DFT results

With rev-vdW-DF2, we obtain for the band of the rock of SiH3 bonded to Ge (2 modes per cell) at the reacting site after the step SiH3CH3(g) → SiH3* + CH3* (at the two atoms of one dimer (bare Ge and bare Ge)) on otherwise H-passivated Si(001)-(2×1) surface (2.4 nm² supercell) (remark: not checked against measurements; the product may have lower forms) an out-of-plane IR intensity per cell of 0.8 km/mol.

Calculations on the band of the bend of NH bonded to Al and Mo (mixed with the antisymmetric Mo-O stretch of O bonded to Mo; one mode per cell) at the reacting site after the step N-H* + MoO2Cl2 → N-MoO2Cl* + HCl on AlN(10-10) with all Al on-top sites singly occupied by NH2 and all N on-top sites by H (0.9 nm² supercell) with rev-vdW-DF2 (remark: not checked against measurements; the product may have lower forms) yield an out-of-plane IR intensity per cell of 84 km/mol.